Ca2Zn3Se2Te3 [R3m]
functional: PBEsol+U
effective mass of electrons: 0.14 m₀

GaAlO3 [R-3c]
functional: PBEsol
effective mass of electrons: 0.31 m₀

trigonal TiSnS₄ [P-3m1, #164]
functional: PBE+D3(BJ)
remark: doubtful: the gap is so narrow that the bands may be inverted
effective mass of electrons: 0.66 m₀

TaPV2O10 [P4]
functional: PBEsol
effective mass of electrons: 5.71 m₀

orthorhombic ordered W₀.₂₅Mo₀.₇₅S₂ [Imm2, #44], +0.5% (010) biaxial strain
functional: vdW-DF-C09
remark: doubtful
effective mass of electrons: 0.60 m₀

SnSi2O6 [C2], +1.6% biaxial strain in the (001) plane, other dimensions held
functional: PBE
effective mass of electrons: 0.59 m₀

rhombohedral ScBi₂SbSe₆ [R3m, #160]
functional: LDA
effective mass of electrons: 0.25 m₀

tetragonal SrPbTi₂O₆ [P4/mmm, #123]
functional: r2SCAN
remark: doubtful
effective mass of electrons: 0.68 m₀

hexagonal ZnSe, pressurized to 2 GPa
functional: GLLB-SC
effective mass of electrons: 0.12 m₀
lab value: ZnSe (zincblende, F-43m) at ambient pressure: electron mass = 0.14 m_e

orthorhombic ordered Hf₀.₂₅Zr₀.₇₅O₂ [Amm2, #38]
functional: PBE
effective mass of electrons: 0.85 m₀

monoclinic GeSi₂N₄ [P2₁/m, #11]
functional: vdW-DF
effective mass of electrons: 0.51 m₀

orthorhombic MgZn₂Se₃ [Imm2, #44], +3% uniaxial deformation along [001]
functional: r2SCAN
effective mass of electrons: 0.16 m₀

KBaHfBiO6 [F-43m], at 12 GPa
functional: mBJ
effective mass of electrons: 0.39 m₀

monoclinic MgSn₅O₆ [Cm, #8]
functional: r2SCAN+rVV10
effective mass of electrons: 0.30 m₀

MgGeO2 [P4mm], at 1.5 GPa
functional: rev-vdW-DF2
effective mass of electrons: 0.59 m₀

W2Se3Te [P-3m1]
functional: rev-vdW-DF2
effective mass of electrons: 0.59 m₀

orthorhombic ordered Zr₀.₅Ti₀.₅O₂ [Pmmn, #59]
functional: LDA
effective mass of electrons: 0.86 m₀

Ga5Al3Te8 [P3m1]
functional: LDA
remark: doubtful: the gap is so narrow that the bands may be inverted
effective mass of electrons: 0.29 m₀

TiPt₂S₂Se₄, isolated sheet
functional: r2SCAN
effective mass of electrons: 0.89 m₀

tetragonal Ge₂ZrTiO₆ [I4mm, #107]
functional: mBJ
effective mass of electrons: 0.49 m₀

rhombohedral Mg₂SnSiO₆ [R3, #146]
functional: PBE
effective mass of electrons: 0.37 m₀

tetragonal CuAlGeSe₄ [I-4, #82]
functional: PBEsol
remark: doubtful
effective mass of electrons: 0.52 m₀

cubic Ba₂HfZrO₆ [Fm-3m, #225]
functional: RPBE
effective mass of electrons: 0.49 m₀

monoclinic In₂GaAlO₆ [Cm, #8]
functional: PBEsol
effective mass of electrons: 0.21 m₀

rhombohedral PbAl₂HfO₆ [R32, #155]
functional: LDA
effective mass of electrons: 0.86 m₀

orthorhombic SiZrO₄ [Pmmn, #59]
functional: LDA
effective mass of electrons: 0.41 m₀

orthorhombic ordered Hf₀.₅Ti₀.₅O₂ [Pmc2₁, #26]
functional: r2SCAN+D3(BJ)-ATM
effective mass of electrons: 1.62 m₀

tetragonal ordered W₀.₇₅Mo₀.₂₅O₃ [I4mm, #107], -2.4% uniaxial deformation along [110]
functional: PBEsol
remark: doubtful
effective mass of electrons: 0.23 m₀

trigonal B₃PSb₂ [P3m1, #156]
functional: r2SCAN
effective mass of electrons: 0.35 m₀

tetragonal ZnSnO₂ [P4mm, #99]
functional: r2SCAN+D3(BJ)
effective mass of electrons: 0.53 m₀

rhombohedral Ge₂SnTiO₆ [R3m, #160]
functional: PBE
effective mass of electrons: 1.35 m₀

orthorhombic FeTeSe [Pmn2₁, #31]
functional: PBE
remark: doubtful: the gap is so narrow that the bands may be inverted
effective mass of electrons: 1.24 m₀